Computed values

the Au(100) [Fm-3m]/KO(010) [Cmce] contact was studied in r2SCAN+rVV10 with HSE06 band edges (remark: this method failed a lab check: a barrier's change between two metals on one substrate), where its electron barrier equals 3.27 eV and its hole barrier equals 0.967 eV.
Within r2SCAN+rVV10 with HSE06 band edges, Fm-3m Pt(111) on Cmcm MgTi2O5(001) (remark: this method failed a lab check: a barrier's change between two metals on one substrate) is found to have an electron barrier of 1.28 eV and a hole barrier of 3.17 eV.
the Sb(0001) [R-3m]/NaCl(100) [Fm-3m] contact was studied in r2SCAN+rVV10 with HSE06 band edges (remark: this method failed a lab check: a barrier's change between two metals on one substrate), where its electron barrier equals 3.67 eV and its hole barrier equals 3.02 eV.
GaAs(110) contacted by TiAl was studied in r2SCAN with HSE06 band edges (remark: this method failed a lab check: a barrier's change between two contacts on one III–V crystal; this method failed a lab check: a barrier's change between two nitrides or other such compounds on Si or Ge), where its electron barrier equals 0.305 eV and its hole barrier equals 0.920 eV.
the TaB2(10-11) [P6/mmm]/CdF2(110) [Fm-3m] contact was studied in r2SCAN+rVV10 with HSE06 band edges (remark: this method failed a lab check: a barrier's change between two metals on one substrate), where its electron barrier equals 0.602 eV and its hole barrier equals 4.62 eV.
Within r2SCAN with HSE06 band edges, Os on Ge(110) (remark: this method failed a lab check: a barrier's change between two nitrides or other such compounds on Si or Ge) is found to have an electron barrier of 0.332 eV and a hole barrier of 0.321 eV. Measurements on Os on Ge find a Schottky barrier for electrons of 0.4 eV (300 K, n-type).
the Sn(110) [I41/amd]/HfO2(111) [P21/c] contact was studied in r2SCAN+rVV10 with HSE06 band edges (remark: this method failed a lab check: a barrier's change between two metals on one substrate), where its electron barrier equals 1.79 eV and its hole barrier equals 3.88 eV.
Within r2SCAN+rVV10 with HSE06 band edges, the NbN(10-11) [P-6m2]/MgTe(10-10) [P63mc] contact (remark: this method failed a lab check: a barrier's change between two metals on one substrate) is found to have an electron barrier of 1.21 eV and a hole barrier of 1.91 eV.
the RuB2(100) [Pmmn]/Y2SiO5(11-1) [C2/c] contact was studied in r2SCAN+rVV10 with HSE06 band edges (remark: this method failed a lab check: a barrier's change between two metals on one substrate), where its electron barrier equals 2.37 eV and its hole barrier equals 4.19 eV.
Within r2SCAN with HSE06 band edges, BeTe(110) contacted by Ga (remark: this method failed a lab check: a barrier's change between two contacts on one III–V crystal; this method failed a lab check: a barrier's change between two nitrides or other such compounds on Si or Ge) is found to have an electron barrier of 1.39 eV and a hole barrier of 1.02 eV.
P4/mmm FePd(100) on R-3c LaAlO3(10-14) was studied in r2SCAN+rVV10 with HSE06 band edges (remark: this method failed a lab check: a barrier's change between two metals on one substrate), where its electron barrier equals 1.51 eV and its hole barrier equals 3.74 eV.
the Ru5Si3(010) [Pbam]/SnF4(001) [I4/mmm] contact was studied in r2SCAN+rVV10 with HSE06 band edges (remark: this method failed a lab check: a barrier's change between two metals on one substrate), where its electron barrier equals 0.0855 eV and its hole barrier equals 5.46 eV.